First-principles data

r²SCAN-D4//ωB97X-D3(BJ) predicts that gas-phase Cu(acac)2 + Cl -> Cu(CH3C(O)CHC(CH2)O)(acac) + HCl (acac: acetylacetonate) (remark: the same calculation in ωB97M-V missed its lab check on activation energies) has a ΔH‡ (298 K, triplet path, vs. separated reactants) of -53.2 kJ mol⁻¹.

r²SCAN on r²SCAN+rVV10 geometries predicts that a surface F atom (bonded to Si, and to Al of the adsorbate; 0.1 Å above the adsorbate-free surface's top heavy atom) beside reacted AlEt3 (split into C4H10AlF (with F from the slab, on F) and C2H5 (on Si)) on β-Si3N4(0001):F,NH (6.0 and 6.0 nm⁻²) (at a coverage of 0.67/nm²) (remark: other products may be lower) has a Bader charge on F in the ground state of -0.90 e and a Bader atomic charge q(F) in the core-hole final state, hole charge counted of -0.10 e.

ωB97X-D3(BJ) gives the product complex of the gas-phase ligand exchange MoO2(acac)2 + SiH2Cl2 → MoO2(acac)Cl + SiH2ClOC(CH3)(CHC(CH3)(O)) (singlet; acac: acetylacetonate) a d(Si–O) for the bond formed by the reaction of 1.72 Å and a Si-O Mayer bond order (bond formed by the reaction) of 1.41.

ωB97M-V//ωB97X-D3(BJ) gives the ligand-exchange reaction Si(CH3)3(N(CH3)2) + GeH4 → SiH(CH3)2(N(CH3)2) + GeH3CH3 in the gas phase an Eckart tunneling correction factor for the highest transition state at 100 °C of 1.1, an Eckart tunneling correction factor for the highest transition state at 200 °C of 1.1, an Eckart tunneling correction factor for the highest transition state at 300 °C of 1 and an Eckart tunneling correction factor for the highest transition state at 400 °C of 1.

hybrid DFT (HSE06) predicts that interstitial H near the interface of HfO2 on In-terminated InAs(001) (2.1 Å into the InAs from interface 1, the upper cation-terminated (001) face of InAs against HfO2, bonded to 1 As at charge +1, bonded to 1 In at charge -1, Fermi level at the VBM of InAs, against H2 molecules) (remark: one site in one model; not checked against measurements) has a defect formation energy in charge state +1 of -0.06 eV, a defect formation energy in charge state 0 of 1.12 eV and a defect formation energy in charge state -1 of 2.00 eV.

r²SCAN ΔSCF on r²SCAN+rVV10 geometries predicts that a surface Ta atom (bonded to H and 10 Ta, and to C of the adsorbate; 0.1 Å above the adsorbate-free surface's top heavy atom; one of 4 alike) beside reacted Pt(MeCp)Me3 (split into C8H13Pt (on Ta) and CH3 (on Ta)) on bare Ta(110) surface (at a coverage of 0.81/nm²) (remark: its lab check passed, but had no case like this; other products may be lower) has a Ta 4f7/2 binding energy (referenced to the Fermi level, calibrated to one measured line) of 21.97 eV, a Ta 4f7/2 CLS relative to the substrate component of 0.41 eV, a Ta 4f7/2 core-level shift excluding final-state screening, relative to the same line of the substrate of 0.50 eV and a Ta 4f7/2 core-level shift from the substrate line (final-state part only) of -0.09 eV.

DFT-PBEsol gives an adsorbed Zn monomer on clean α-Al2O3(0001) (remark: the same calculation in r2SCAN+rVV10 missed its lab check on barriers) a hopping barrier along the easiest diffusion direction of 0.182 eV.

DFT (r2SCAN) predicts that an Y atom occupying a Hf lattice site next to a W atom occupying a Hf lattice site (YHf–WHf) in monoclinic hafnia (P21/c, #14) (charge +1, atom: Y with 7 O at 2.15 to 2.37 Å, part of the defect) has a ground-state Bader charge of Y of 2.24 e.

LAK with a full core hole on r²SCAN geometries predicts that an O atom (neighbours In at 2.17 Å (which has 5 O), In at 2.18 Å (6 O), In at 2.25 Å (6 O), In at 2.31 Å (7 O)) in In2O3 in the amorphous state (pristine, quenched model 6, 1 eV broadening, energies calibrated against the measured ZnO peak) (remark: not checked against measurements; a learned potential made the glass) has an O K-edge absorption cross section at the 1st of 3 peaks of 1.21 Mb, a σ_peak (O K-edge, 2nd of 3 peaks) of 0.76 Mb and an O K-edge absorption cross section at the 3rd of 3 peaks of 0.39 Mb.

hybrid DFT (HSE06) predicts that an interstitial O atom near the interface of a HfSiO4 layer on Si(001) (depth 0.5 Å into Si measured from interface 2, the lower Si(001) face facing HfSiO4, 3 Si bonding partners at charge +2, 2 Si at charge -2) (remark: one site in one model; one charge is only metastable; not converged with the cell's size; its depth differs with its charge; this method missed its lab check; includes rebonding) has a ΔQ = (Σ mi ΔR_i²)^½ between charge states +2 and 0 of 23.5 amu^½ Å.

r²SCAN on r²SCAN+rVV10 geometries predicts that a surface O atom (bonded to Si, and to Ni of the adsorbate; level with the adsorbate-free surface's top heavy atom) beside the adsorbed product of the step O-Ni(C5H5)* + HCOOH → O-Ni(O2CH)* + CpH (earlier: NiCp2 binds at O-H and loses Cp as CpH) on α-cristobalite SiO2(101) surface with 4.9 single silanol groups per nm² (at a coverage of 0.61/nm²) (remark: the product may have lower forms) has a Bader charge on O in the ground state of -1.43 e and a Bader atomic charge q(O) in the core-hole final state, hole charge counted of -0.82 e.

HSE06+D3(BJ) gives an O vacancy in the near-interface region of amorphous HfO2 on a single WSe2 layer (interface 1, depth 6.3 Å into a-HfO2, 3 hafnium neighbors) (remark: one site in one model; one charge is only metastable; the glass itself may hold the carrier; a nearby site is lower; a lower state of another sort isn't counted; includes a wider rearrangement of the stack; not converged with the cell's size; a lower structure may be missing; this method missed its lab check) a defect level (+2/0) above EV of a-HfO2 of 4.50 eV and a thermodynamic transition level (+2/0), energy below the conduction band minimum of amorphous HfO2 of 1.05 eV.

harmonic transition-state theory on r²SCAN+rVV10//rev-vdW-DF2 gives the reaction Rh(CH2CHCHCH2)(Cp)* → Rh(Cp)* + CH2CHCHCH2* on Rh(111) precovered with 7.6 CO per nm² (1.57 nm² cell) (remark: the same calculation in rev-vdW-DF2 missed its lab check on clean surfaces' barriers; a lower path may have been missed; DFT didn't follow the whole path; the slab's lower magnetic state isn't used; may be too fast, as any rise to the separated fragments isn't counted) a log₁₀ of the reaction probability per gas-surface collision at 300 °C, without blocking by the layer of 0.0.

PBEsol ΔSCF on r²SCAN+rVV10 geometries gives a Si atom (in C3H9Si; bonded to 3 C, and to O of the surface) of reacted SiMe3Cl (split into C3H9Si (on Cu and O) and Cl (on Cu)) on pristine Cu2O(111) (at a coverage of 0.81/nm²) (remark: not checked against measurements; another termination may be more stable; the surface is metastable, as it has a lower form; includes a rearrangement of the slab; other products may be lower) a Si 2p3/2 core-electron binding energy shift (ΔCEBE) from the Si site with 3 C and one Cl as bonded neighbours in an isolated SiMe3Cl molecule of -0.67 eV.

ωB97M-V//ωB97X-D3(BJ) predicts that the gas-phase ligand exchange Cu(dmap)2 + Al(CH3)3 → Cu(dmap)(CH3) + Al(dmap)(CH3)2 (dmap: 1-dimethylamino-2-propoxide) (remark: not checked against measurements) has a 298 K reaction enthalpy of -68.3 kJ mol⁻¹, a reaction Gibbs energy ΔrG at 100 °C and 1 bar of -73.3 kJ mol⁻¹, a reaction Gibbs energy ΔrG at 200 °C and 1 bar of -76.0 kJ mol⁻¹, a reaction Gibbs energy ΔrG at 300 °C and 1 bar of -78.9 kJ mol⁻¹ and a reaction Gibbs energy ΔrG at 400 °C and 1 bar of -82.0 kJ mol⁻¹.

LAK on r²SCAN geometries gives bulk ZnTe (F-43m) in which 1.56% of the tellurium sites are occupied by bromine (impurity density 2.8×10²⁰ cm⁻³) (non-SOC calculation, ordered array of charge-neutral dopants, undoped r2SCAN+rVV10 cell parameters) (remark: the same calculation in HSE06 missed its lab check; the Fermi level is uncertain; the sampled k-points may miss some valleys) an EF − E_VBM of 2.518 eV and a shift of the absorption edge to higher energy of 0.424 eV.

hybrid DFT (HSE06) predicts that a Zn atom occupying a Ga lattice site next to a Li atom occupying a Ga lattice site (ZnGa–LiGa) in wurtzite gallium nitride (P63mc, #186) (μ_tot(q = +1) = 2 μB, μ_tot(q = 0) = 1 μB) (remark: such barriers missed their lab check, and real ones can be far lower) has a classical barrier to electron trapping by the defect in charge state +1, from configuration-coordinate curves of 0.69 eV.

DFT (r2SCAN) gives O at the Σ11 (113)[1-10] STGB of Al (fcc) (solute coverage 1.08 atoms/nm²) (remark: this method missed its lab check) a min. E_seg, E(most stable segregation site) − E(most stable site in bulk Al) of -0.11 eV.

DFT (r2SCAN) predicts that an In atom (bonded to 5 O; 3.45 Å from the defect) at an O vacancy (charge +2; the missing O was bonded to 1 In and 2 Ga; nearest metals In at 2.4 Å, Ga at 2.4 Å, Zn at 2.7 Å, Zn at 2.8 Å and Zn at 3.0 Å) in amorphous indium gallium zinc oxide with an atomic ratio of In:Ga:Zn = 1:2:1 (remark: such values missed their lab check, which had only other elements; a learned potential made the glass) has a ¹¹⁵In nuclear quadrupole coupling constant (C_Q) of -241 MHz and a quadrupolar asymmetry parameter ηQ of 0.85.

r²SCAN on HSE06 geometries gives a C atom occupying a N lattice site next to a C atom occupying a B lattice site (CN–CB) in cubic boron nitride (charge +1, spin 1/2, about Cs symmetry, nucleus: B with 3 N at 1.55 to 1.59 Å and 1 C at 1.60 Å, 1.6 Å from the atom with the most spin, mean of 2 alike) a ¹¹B nuclear quadrupole coupling eQV_zz/h of -1.06 MHz and a spin density integrated over the atom's Voronoi cell of 0.008 electrons.

DFT (r2SCAN) predicts that the (0001) surface of GeTe (R3m) (polar rhombohedral structure, 18.4 Å slab, relaxed in the 1×1 cell, cut between atomic planes 2.24 Å apart, with Ge outermost on one side and Te on the other, on the side cut with Te outermost, for the Ge atom 1.40 Å below the outermost atom) (remark: may depend on the slab's thickness) has a z − z_bulk (z along the outward surface normal) of 0.15 Å, an in-plane displacement from the bulk position of 0.00 Å, a Bader effective charge Q of 0.38 e and a shortest Ge-Te interatomic distance of 2.794 Å.

HSE06 ΔSCF predicts that an O atom (bonded to 1 H at 1.01 Å, 2 In at 2.13 to 2.30 Å and 1 Hf at 2.49 Å; bonded to the added H; 1.1 Å into the amorphous InGaZnO4 from the interface) at Hf on Ga's site with added H (charge +2; 2.3 Å into the amorphous InGaZnO4 from the interface) in a stack of a-HfO2 on a-InGaZnO4 (remark: atoms' shifts narrowly missed their lab check; one small model of the interface; includes a wider rearrangement of the stack) has an O 1s chemical shift from the average binding energy in the bulk-like region of the amorphous InGaZnO4 in the absence of the defect of 1.37 eV.

rev-vdW-DF2//r²SCAN+rVV10 gives the reaction HfI2* + F* + HI(g) → HfI3* + HF(g) at the added Hf atom (originally bonded to 6 F) on HfF4(100) with an extra HfF4 formula unit (1.52 nm² surface cell) (remark: not checked against measurements) a ligand-uptake reaction energy of 0.48 eV.

r²SCAN on r²SCAN+rVV10 geometries predicts that a surface Ga atom (bonded to 4 O; 4.7 Å below the adsorbate-free surface's top heavy atom) beside the adsorbed product of the step O-Sn(OMe)3* + H2O → O-Sn(OH)(OMe)2* + MeOH (earlier: Sn(OMe)4 monomer binds at O-H and loses OMe as MeOH) on a-InGaZnO4 functionalized with OH at 6.9 groups/nm² (at a coverage of 0.86/nm²) (remark: one small patch, and a learned potential made the glass; the surface is metastable, as it has a lower form; the product may have lower forms) has a Bader charge on Ga in the ground state of 1.92 e and a Bader atomic charge q(Ga) in the core-hole final state, hole charge counted of 2.29 e.

r²SCAN+rVV10 predicts that a ferroelectric Pca2_1 Hf0.5Zr0.5O2(111) film sandwiched between Ru(0001) electrodes under short-circuit conditions (6 cation planes thick, ordered alloy, hcp Ru strained to fit the film, abrupt single-domain model, polarization counted from cubic fluorite, with Mo in place of all the outermost cations and 1 O added for each outermost cation at its top interface, polarized away from the top interface) (remark: not checked against measurements) has an out-of-plane polarization change ΔPz from cubic fluorite to the film-center structure at zero field of 25.9 μC/cm2, a mid-film electric displacement of 24.7 μC/cm2, an out-of-plane strain at the film centre with respect to bulk constrained to the same in-plane lattice of 0.4 % and a bulk ⟨Δz⟩ (mean out-of-plane polar cation–anion offset) of 0.17 Å.

optB88-vdW//rev-vdW-DF2 gives Ta(CH3)3Cl2 adsorbed on I-precovered (6.5 nm⁻²) Si-terminated TaSi2(10-12) (surface cell area 1.53 nm²) (remark: the same calculation in rev-vdW-DF2 missed its lab check on clean surfaces; the surface itself rearranges; an adsorbed state may be short-lived; the search may have missed a lower arrangement of the layer; it binds differently on the clean surface) an adsorption energy penalty vs. the clean surface (positive = weaker binding) of 0.46 eV.

HISS predicts that a vacant Si site near the boundary between SiO2 and a Si(111) substrate (site bonded to 1 O + 3 Si, 0.7 Å into Si from interface 2) (remark: one site in one model; not converged with the cell's size; the same calculation in HSE06 missed its lab check) has an effective Hubbard correlation energy U of the defect at charge 0 of 0.94 eV and an effective Hubbard correlation energy U of the defect at charge -1 of 0.70 eV.

HSE06 on r²SCAN+rVV10 geometries predicts that Mg-Si co-doped h-BN-like AlN (8.33% Mg, 8.33% Si of cation sites), constrained to be planar (in-plane cell vectors of the wurtzite phase's (0001) plane scaled by +2% biaxial strain, one special quasi-random Al40Mg4Si4N48 cell) (remark: this method missed its lab check) has a calculated Eg (counting any defect levels) of 4.49 eV.

HSE06 on r²SCAN geometries gives an O atom (neighbours Zn at 1.91 Å (which has 4 O), Zn at 1.92 Å (4 O), Zn at 2.12 Å (5 O), Zn at 2.14 Å (4 O); 2.78 Å from the defect) at an O vacancy with one H 2.1 Å away (charge 0; as H on metal; the missing O was bonded to 4 Zn; the metals nearest to the vacant site are Zn at 1.9 Å, Zn at 2.0 Å, Zn at 2.1 Å, Zn at 2.4 Å and Zn at 2.7 Å) in a-InZnO (In:Zn = 1:5) (remark: a learned potential made the glass; it may ionize in a larger cell; this form is never the stable one in HSE06) a s-like net spin within the atom's PAW radius of 0.008 electrons and a p component of the local spin magnetization in the PAW sphere of 0.042 electrons.

DFT (r2SCAN) gives boron arsenide (F-43m, #216) ([221] tensile deformation with full transverse and shear relaxation) a transverse strain ε_[1-10] under an applied tensile strain of 1% of 0.0 %, a transverse strain ε_[1-10] under an applied tensile strain of 2.5% of -0.1 %, a transverse strain ε_[1-10] under an applied tensile strain of 5% of -0.2 %, a transverse strain ε_[1-10] under an applied tensile strain of 7.5% of -0.2 %, a transverse strain ε_[1-10] under an applied tensile strain of 10% of -0.3 % and a transverse strain ε_[1-10] under an applied tensile strain of 12.5% of -0.3 %.

PBEsol at r²SCAN's lattice predicts that a Li atom occupying a Zr lattice site (LiZr) in monoclinic zirconium dioxide (P21/c, #14) (C1 geometry, q = -3) has a shortest Li–O bond length at the defect of 1.945 Å.

r²SCAN+rVV10 gives a free-standing wurtzite (P6_3mc) AlN(0001) slab with 2 cation layers ((2×2) surface cell, OH⁻ on the positive face and H⁺ on the negative face, 3 of each added per 33 Å²) (remark: not checked against measurements; it may have no barrier to the lower form; only metastable) a surface energy (mean of both faces, relative to the crystal and free H2O at 0 K) of 0.14 J/m^2, an energy relative to bulk wurtzite (P63mc) and isolated H2O at 0 K of 74.8 meV per cation and an energy relative to the most stable structure found for this film of 160 meV per cation.